Computed values

r²SCAN predicts that TiTa2Pt in Ama2 has a calculated Eg of 0.00 eV.